Relaxed structures from a DFT study of interstitial Ag at the Cd core of the 30° Shockley partial in CdTe (F-43m)

They can include metastable forms and reference structures, such as a clean host or a free molecule. Learned potentials proposed many of the starting structures, and made any amorphous part.

The defect in the dipole's cell (AgCd288Te288, net moment 1 μB), relaxed in r2SCAN:
577
Lattice="24.8616 -22.7179 1.0841 23.4425 22.7179 -1.3517 0 0 18.5481" pbc="T T T"
Cd 33.177 11.881 -0.658
Te 30.519 10.888 -0.553
Cd 17.089 11.754 -0.555
Te 27.884 7.095 -0.463
Cd 22.486 8.003 -0.457
Cd 30.542 8.063 -0.54
Te 22.478 10.848 -0.49
Cd 25.154 11.805 -0.491
Te 17.125 14.618 -0.544
Te 25.174 14.644 -0.458
Cd 19.818 15.557 -0.466
Cd 27.852 15.617 -0.503
Cd 27.953 4.265 -0.374
Te 19.883 18.408 -0.37
Te 27.897 18.45 -0.413
Cd 22.58 19.375 -0.36
Cd 17.444 0.378 -0.061
Cd 25.501 0.475 -0.148
Te 20.351 -4.25 0.125
Cd 23.008 -3.308 0.055
Cd 31.101 -3.337 0.09
Te 36.618 -4.184 0.167
Te 17.763 -8.037 0.347
Cd 36.588 -7.065 0.313
Cd 15.043 -3.244 0.344
Cd 12.418 -7.072 0.618
Cd 39.327 -3.376 0.625
Te 9.738 -8.026 0.737
Te 12.399 -4.277 0.692
Cd 7.137 -3.278 0.853
Te 47.604 -0.498 0.873
Te 39.614 -0.51 0.982
Te 7.234 -0.445 0.967
Cd 44.965 0.474 0.95
Cd 4.601 0.505 1.096
Te 4.871 3.339 1.333
Cd 7.594 4.258 1.339
Cd 39.952 4.39 1.349
Te 7.654 7.113 1.44
Te 39.928 7.19 1.419
Cd 37.237 0.764 1.53
Cd 10.371 7.982 1.549
Te 13.116 3.181 1.613
Te 37.251 3.516 1.629
Cd 34.548 8.121 1.616
Te 34.535 10.933 1.642
Cd 13.066 11.794 1.629
Te 15.76 7.041 1.725
Cd 15.773 4.171 1.777
Cd 31.935 4.301 1.845
Te 31.903 7.121 1.774
Cd 18.439 7.977 1.814
Te 18.442 10.836 1.771
Te 26.504 10.87 1.826
Cd 21.125 11.778 1.826
Cd 29.174 11.838 1.769
Te 29.182 14.666 1.808
Te 21.261 3.305 1.926
Te 29.309 3.299 1.948
Te 23.857 7.083 1.868
Cd 26.524 8.035 1.854
Te 21.155 14.627 1.853
Cd 23.839 15.585 1.864
Cd 26.582 19.405 1.914
Cd 13.594 0.307 1.986
Cd 23.924 4.244 1.956
Te 23.896 18.426 1.954
Te 34.862 -0.499 2.121
Cd 29.519 0.474 2.137
Te 26.872 -0.486 2.169
Cd 21.498 0.477 2.164
Te 18.864 -0.484 2.253
Te 24.38 -4.252 2.375
Te 32.497 -4.259 2.423
Cd 19.002 -3.307 2.45
Cd 27.047 -3.319 2.361
Te 21.716 -19.415 2.534
Cd 24.402 -18.44 2.454
Te 24.473 -15.603 2.536
Cd 27.16 -14.654 2.504
Te 27.177 -11.81 2.524
Cd 29.863 -10.881 2.537
Te 21.782 -8.024 2.542
Te 29.85 -8.03 2.487
Cd 24.452 -7.086 2.48
Cd 32.535 -7.12 2.543
Cd 35.186 -3.36 2.46
Cd 19.176 -14.613 2.632
Te 35.245 -11.863 2.614
Cd 21.822 -10.851 2.571
Te 37.944 -8.045 2.633
Te 16.367 -4.286 2.628
Te 19.146 -11.795 2.671
Cd 16.419 -7.095 2.674
Cd 13.773 -10.853 2.852
Te 13.753 -8.043 2.917
Cd 40.643 -7.153 2.853
Te 40.697 -4.287 2.94
Cd 43.414 -3.361 3.031
Cd 11.124 -3.277 3.038
Cd 8.413 -7.073 3.065
Te 8.441 -4.255 3.152
Te 11.188 -0.472 3.329
Te 43.599 -0.513 3.25
Cd 8.581 0.539 3.265
Cd 40.987 0.516 3.311
Te 3.269 -0.471 3.408
Cd 0.623 0.485 3.472
Te 8.949 3.349 3.663
Te 41.18 3.324 3.651
Cd 38.59 8.121 3.754
Cd 11.719 4.179 3.862
Te 11.701 7.049 3.89
Te 35.903 7.213 3.936
Cd 35.857 4.418 3.963
Cd 14.397 7.958 4.039
Te 14.406 10.836 3.961
Cd 33.188 11.866 3.973
Te 17.208 3.284 4.139
Te 19.815 7.071 4.145
Cd 30.544 8.07 4.093
Te 22.48 10.852 4.146
Te 30.521 10.893 4.082
Cd 17.09 11.77 4.085
Cd 25.156 11.807 4.147
Te 17.121 14.633 4.093
Cd 27.854 15.617 4.133
Te 33.282 3.328 4.172
Cd 19.876 4.224 4.235
Te 27.888 7.092 4.17
Cd 22.49 8.008 4.184
Te 25.176 14.645 4.176
Cd 19.816 15.562 4.171
Te 27.9 18.449 4.219
Te 25.299 3.303 4.284
Cd 27.951 4.261 4.258
Te 19.875 18.413 4.265
Cd 22.573 19.378 4.278
Cd 33.475 0.52 4.417
Te 14.901 -0.504 4.497
Te 22.865 -0.479 4.488
Te 30.864 -0.502 4.475
Cd 25.511 0.475 4.471
Cd 17.519 0.474 4.576
Cd 28.408 -18.439 4.741
Te 28.419 -4.259 4.69
Cd 23.017 -3.308 4.688
Cd 31.094 -3.338 4.722
Te 25.71 -19.398 4.769
Te 28.49 -15.594 4.82
Cd 31.19 -14.671 4.848
Cd 25.831 -10.87 4.841
Te 25.804 -8.031 4.802
Cd 28.48 -7.103 4.797
Te 20.365 -4.259 4.766
Te 36.623 -4.204 4.816
Cd 20.426 -18.432 4.861
Te 20.469 -15.604 4.943
Cd 23.15 -14.646 4.858
Te 23.152 -11.812 4.887
Te 31.213 -11.815 4.858
Cd 33.912 -10.916 4.933
Te 33.916 -8.044 4.865
Cd 20.43 -7.082 4.865
Cd 36.598 -7.089 4.936
Cd 15.025 -3.282 4.946
Cd 17.802 -10.857 4.999
Te 17.769 -8.042 4.987
Te 15.122 -11.786 5.162
Cd 12.42 -7.086 5.254
Cd 39.332 -3.376 5.26
Te 9.74 -8.036 5.372
Te 12.394 -4.281 5.351
Cd 7.141 -3.281 5.481
Te 47.578 -0.495 5.511
Te 39.602 -0.508 5.618
Te 7.254 -0.448 5.59
Cd 44.93 0.471 5.587
Cd 4.619 0.506 5.727
Cd 12.493 0.303 5.828
Te 4.884 3.339 5.968
Cd 7.612 4.251 5.996
Cd 39.954 4.375 5.992
Te 7.66 7.107 6.085
Te 39.926 7.178 6.06
Cd 37.234 0.761 6.226
Te 13.032 3.172 6.181
Cd 10.382 7.96 6.23
Te 37.248 3.513 6.273
Cd 34.549 8.12 6.275
Te 34.536 10.932 6.284
Cd 13.063 11.794 6.266
Cd 15.742 4.076 6.434
Te 15.737 6.975 6.366
Te 31.899 7.129 6.411
Te 18.435 10.815 6.403
Cd 29.175 11.833 6.408
Te 29.179 14.661 6.445
Cd 31.926 4.313 6.479
Te 23.862 7.082 6.504
Cd 18.407 7.95 6.453
Cd 26.529 8.033 6.488
Te 26.505 10.867 6.463
Cd 21.116 11.765 6.463
Te 21.156 14.617 6.483
Cd 23.839 15.581 6.498
Cd 26.588 19.402 6.548
Te 21.27 3.302 6.568
Te 29.304 3.299 6.584
Cd 23.932 4.243 6.596
Te 23.9 18.423 6.584
Te 34.853 -0.519 6.74
Te 26.852 -0.489 6.805
Cd 21.513 0.472 6.795
Cd 29.494 0.472 6.773
Te 18.879 -0.478 6.884
Te 24.373 -4.255 7.015
Cd 27.038 -3.322 6.995
Cd 24.392 -18.442 7.092
Cd 27.154 -14.656 7.139
Te 29.845 -8.034 7.122
Cd 24.447 -7.089 7.118
Te 32.487 -4.264 7.058
Cd 35.18 -3.383 7.099
Cd 18.988 -3.305 7.069
Te 21.706 -19.418 7.174
Te 24.467 -15.605 7.171
Te 27.173 -11.812 7.16
Cd 21.819 -10.855 7.21
Cd 29.859 -10.885 7.17
Te 21.778 -8.028 7.184
Cd 32.529 -7.125 7.165
Cd 19.172 -14.617 7.272
Te 35.247 -11.878 7.261
Te 19.144 -11.8 7.312
Te 37.945 -8.047 7.272
Cd 16.419 -7.08 7.304
Te 16.355 -4.275 7.259
Cd 13.773 -10.848 7.494
Cd 40.64 -7.142 7.493
Te 13.756 -8.039 7.558
Te 40.685 -4.277 7.59
Cd 8.408 -7.075 7.697
Cd 43.404 -3.359 7.668
Cd 11.084 -3.216 7.668
Te 8.425 -4.26 7.79
Te 43.572 -0.512 7.893
Cd 8.647 0.431 7.906
Te 3.279 -0.473 8.033
Cd 40.952 0.513 7.979
Cd 0.634 0.485 8.09
Te 11.235 -0.484 8.158
Te 8.931 3.287 8.313
Te 41.168 3.323 8.305
Cd 38.587 8.112 8.397
Cd 11.703 4.036 8.522
Te 11.708 6.956 8.545
Cd 35.876 4.378 8.627
Te 35.907 7.184 8.583
Te 14.404 10.82 8.591
Cd 33.177 11.879 8.603
Cd 14.379 7.941 8.663
Cd 30.541 8.061 8.739
Te 30.519 10.887 8.721
Cd 17.09 11.755 8.715
Te 17.13 14.619 8.717
Te 17.197 3.233 8.784
Te 33.269 3.358 8.811
Te 19.812 7.059 8.775
Te 27.884 7.092 8.81
Cd 22.487 8.002 8.817
Te 22.478 10.848 8.782
Cd 25.155 11.804 8.783
Te 25.174 14.643 8.813
Cd 19.824 15.556 8.801
Cd 27.853 15.616 8.77
Cd 33.426 0.562 8.948
Te 25.303 3.301 8.925
Cd 19.848 4.207 8.863
Cd 27.954 4.261 8.898
Te 19.887 18.405 8.888
Te 27.897 18.449 8.859
Cd 22.582 19.376 8.908
Te 14.863 -0.554 8.961
Te 22.858 -0.479 9.132
Te 30.841 -0.509 9.109
Cd 25.504 0.473 9.116
Cd 17.446 0.377 9.213
Te 28.404 -4.266 9.326
Cd 23.007 -3.31 9.327
Cd 31.077 -3.347 9.35
Te 25.713 -19.399 9.399
Cd 28.411 -18.441 9.37
Te 25.8 -8.035 9.439
Cd 28.476 -7.11 9.433
Te 20.351 -4.251 9.398
Cd 20.412 -18.436 9.501
Te 28.486 -15.596 9.454
Cd 23.147 -14.651 9.497
Cd 31.183 -14.667 9.479
Te 23.15 -11.817 9.524
Te 31.21 -11.812 9.492
Cd 25.828 -10.875 9.479
Te 33.911 -8.037 9.494
Cd 20.423 -7.076 9.503
Te 36.635 -4.198 9.451
Te 20.466 -15.608 9.582
Cd 17.798 -10.855 9.637
Cd 33.908 -10.907 9.56
Te 17.762 -8.039 9.622
Cd 36.588 -7.08 9.56
Cd 15.043 -3.244 9.618
Te 15.12 -11.794 9.799
Cd 12.418 -7.073 9.891
Cd 39.346 -3.3 9.906
Te 9.738 -8.028 10.006
Te 12.399 -4.277 9.966
Cd 7.137 -3.278 10.126
Te 47.607 -0.498 10.135
Te 7.235 -0.446 10.24
Cd 44.966 0.473 10.191
Te 39.495 -0.454 10.27
Cd 4.602 0.506 10.367
Te 4.873 3.339 10.606
Cd 7.595 4.259 10.613
Cd 39.917 4.352 10.655
Te 7.655 7.115 10.714
Te 39.921 7.161 10.701
Cd 10.372 7.985 10.823
Te 13.116 3.181 10.888
Cd 34.529 8.143 10.886
Te 34.528 10.951 10.913
Cd 13.074 11.782 10.898
Te 37.227 3.47 10.954
Te 15.76 7.04 11.001
Te 18.445 10.834 11.041
Cd 29.174 11.837 11.043
Cd 15.774 4.171 11.052
Te 23.857 7.082 11.142
Te 31.898 7.113 11.052
Cd 18.441 7.974 11.087
Cd 26.526 8.033 11.128
Te 26.504 10.868 11.1
Cd 21.127 11.777 11.099
Te 21.158 14.626 11.123
Te 29.182 14.666 11.082
Cd 23.842 15.586 11.136
Te 21.262 3.304 11.199
Te 29.305 3.302 11.227
Cd 23.926 4.243 11.23
Cd 31.938 4.289 11.163
Te 23.896 18.427 11.224
Cd 26.583 19.406 11.186
Cd 13.594 0.308 11.26
Te 26.856 -0.49 11.444
Te 34.693 -0.519 11.358
Cd 21.502 0.476 11.437
Cd 29.498 0.479 11.419
Te 18.868 -0.484 11.527
Cd 35.076 -3.393 11.643
Cd 27.037 -3.322 11.637
Cd 37.247 0.753 11.556
Cd 24.401 -18.442 11.724
Te 24.372 -4.257 11.65
Te 32.426 -4.294 11.705
Cd 19.004 -3.307 11.724
Te 21.718 -19.418 11.801
Te 24.47 -15.606 11.808
Cd 27.157 -14.66 11.777
Te 27.17 -11.817 11.798
Cd 21.816 -10.858 11.846
Cd 29.856 -10.896 11.808
Te 21.778 -8.03 11.817
Te 29.833 -8.046 11.761
Cd 32.518 -7.153 11.797
Cd 24.447 -7.091 11.755
Cd 19.162 -14.625 11.909
Te 35.246 -11.858 11.889
Te 19.141 -11.806 11.947
Te 37.97 -8.048 11.88
Cd 16.419 -7.094 11.948
Te 16.368 -4.285 11.902
Cd 13.772 -10.848 12.128
Cd 40.674 -7.152 12.121
Te 13.753 -8.039 12.192
Te 40.72 -4.29 12.193
Cd 8.412 -7.073 12.335
Cd 43.44 -3.364 12.299
Cd 11.123 -3.276 12.312
Te 8.44 -4.255 12.425
Te 43.655 -0.524 12.509
Cd 41.025 0.434 12.539
Cd 8.579 0.539 12.54
Te 11.187 -0.471 12.602
Te 3.272 -0.47 12.678
Cd 0.626 0.486 12.735
Te 41.197 3.268 12.917
Te 8.948 3.35 12.939
Cd 38.59 8.127 13.025
Cd 11.718 4.181 13.136
Cd 35.868 4.491 13.241
Te 11.701 7.052 13.165
Te 35.887 7.272 13.212
Te 14.406 10.839 13.238
Cd 33.181 11.876 13.246
Ag 36.883 -1.475 13.27
Cd 14.397 7.958 13.315
Te 17.209 3.285 13.413
Te 19.815 7.072 13.419
Te 27.887 7.093 13.446
Cd 30.544 8.067 13.371
Te 22.48 10.853 13.421
Te 30.52 10.892 13.357
Cd 17.095 11.758 13.356
Cd 25.157 11.808 13.421
Te 17.134 14.622 13.361
Cd 19.828 15.558 13.446
Cd 27.854 15.618 13.408
Te 33.312 3.304 13.455
Cd 19.877 4.224 13.508
Cd 27.948 4.262 13.539
Cd 22.491 8.009 13.457
Te 25.175 14.646 13.451
Te 19.886 18.407 13.541
Te 27.898 18.451 13.493
Te 25.298 3.302 13.561
Cd 22.581 19.378 13.552
Te 14.902 -0.502 13.771
Te 22.864 -0.479 13.765
Te 30.811 -0.504 13.768
Cd 17.521 0.474 13.849
Cd 25.51 0.474 13.754
Cd 33.43 0.472 13.754
Te 25.713 -19.398 14.039
Cd 28.411 -18.438 14.014
Te 20.365 -4.258 14.041
Te 28.402 -4.267 13.969
Cd 23.017 -3.308 13.966
Cd 31.069 -3.33 14.024
Cd 20.419 -18.442 14.128
Te 28.492 -15.593 14.094
Cd 23.148 -14.651 14.132
Cd 31.193 -14.669 14.122
Te 31.214 -11.811 14.132
Cd 25.828 -10.874 14.116
Te 25.8 -8.035 14.078
Te 33.903 -8.03 14.141
Cd 20.431 -7.082 14.14
Cd 28.475 -7.109 14.076
Te 36.632 -4.169 14.079
Te 20.469 -15.613 14.215
Te 23.149 -11.816 14.161
Cd 33.913 -10.914 14.209
Cd 36.612 -7.228 14.191
Cd 15.026 -3.28 14.22
Cd 17.804 -10.854 14.273
Te 17.77 -8.039 14.262
Te 15.124 -11.78 14.435
Cd 12.419 -7.082 14.528
Cd 39.417 -3.373 14.527
Te 9.737 -8.027 14.646
Te 12.394 -4.277 14.626
Cd 7.14 -3.282 14.755
Te 47.6 -0.496 14.783
Cd 37.247 0.839 14.817
Te 39.735 -0.519 14.924
Te 7.251 -0.448 14.864
Cd 44.959 0.478 14.851
Cd 4.615 0.507 15.002
Cd 12.492 0.304 15.102
Te 4.883 3.34 15.243
Cd 39.954 4.369 15.218
Cd 7.611 4.254 15.271
Te 39.933 7.174 15.323
Te 7.661 7.11 15.36
Te 13.032 3.173 15.455
Te 37.259 3.513 15.509
Cd 10.382 7.965 15.505
Cd 13.065 11.798 15.545
Te 15.737 6.977 15.641
Cd 34.527 8.149 15.553
Te 34.53 10.956 15.562
Cd 15.741 4.077 15.708
Cd 31.942 4.293 15.739
Te 31.896 7.116 15.687
Cd 18.408 7.949 15.728
Te 18.435 10.815 15.681
Te 26.504 10.869 15.737
Cd 21.117 11.765 15.738
Cd 29.174 11.835 15.682
Te 29.178 14.663 15.719
Te 21.269 3.303 15.843
Te 23.861 7.083 15.779
Cd 26.529 8.035 15.763
Te 21.155 14.617 15.765
Cd 23.839 15.582 15.775
Cd 26.587 19.403 15.824
Te 29.307 3.305 15.863
Cd 23.931 4.245 15.871
Te 23.899 18.424 15.863
Te 34.962 -0.422 16.03
Te 26.847 -0.488 16.092
Cd 21.513 0.474 16.071
Cd 29.485 0.482 16.079
Te 18.878 -0.477 16.159
Te 24.374 -4.254 16.293
Te 32.506 -4.242 16.331
Cd 18.989 -3.304 16.344
Cd 27.039 -3.32 16.28
Te 21.715 -19.412 16.442
Cd 24.4 -18.439 16.363
Te 24.473 -15.602 16.444
Cd 27.16 -14.651 16.412
Te 27.179 -11.807 16.433
Cd 29.864 -10.877 16.446
Te 29.857 -8.025 16.396
Cd 24.449 -7.088 16.395
Cd 35.173 -3.272 16.377
Cd 19.176 -14.617 16.541
Te 35.248 -11.87 16.537
Cd 21.822 -10.853 16.485
Te 21.78 -8.026 16.459
Cd 32.537 -7.101 16.461
Te 16.355 -4.273 16.533
Te 19.147 -11.799 16.585
Te 37.95 -8.032 16.562
Cd 16.42 -7.078 16.578
Cd 13.773 -10.843 16.765
Te 13.756 -8.035 16.831
Cd 40.665 -7.16 16.762
Te 40.712 -4.299 16.866
Cd 43.425 -3.361 16.945
Cd 11.083 -3.215 16.943
Cd 8.408 -7.074 16.975
Te 8.425 -4.258 17.065
Te 43.628 -0.515 17.168
Cd 8.644 0.431 17.18
Te 3.278 -0.472 17.311
Cd 41.034 0.552 17.28
Te 11.233 -0.482 17.432
Cd 0.633 0.487 17.374
Te 8.93 3.287 17.587
Te 41.183 3.354 17.555
Cd 38.59 8.114 17.651
Cd 11.702 4.037 17.795
Te 11.708 6.957 17.817
Te 35.908 7.191 17.836
Cd 35.863 4.387 17.855
Cd 14.377 7.946 17.937
Te 14.401 10.825 17.869
Te 17.196 3.234 18.057
Te 33.279 3.327 18.078
Cd 19.847 4.209 18.137
Te 19.811 7.061 18.051
Te 14.861 -0.554 18.235
Te 25.302 3.304 18.2
Cd 33.495 0.52 18.324
Te 22.856 -0.478 18.41
Te 30.88 -0.501 18.382
Cd 28.41 -18.44 18.646
Te 28.425 -4.257 18.602
Te 25.712 -19.397 18.676
Te 28.487 -15.594 18.729
Te 25.81 -8.028 18.713
Cd 28.487 -7.101 18.71
Cd 20.434 -18.426 18.771
Cd 31.183 -14.662 18.755
Cd 23.157 -14.643 18.77
Te 23.157 -11.81 18.798
Te 31.212 -11.807 18.767
Cd 25.836 -10.868 18.753
Cd 33.908 -10.899 18.839
Te 33.913 -8.029 18.778
Cd 20.424 -7.074 18.777
Te 20.476 -15.598 18.854
Cd 17.799 -10.853 18.908
Te 15.122 -11.792 19.068
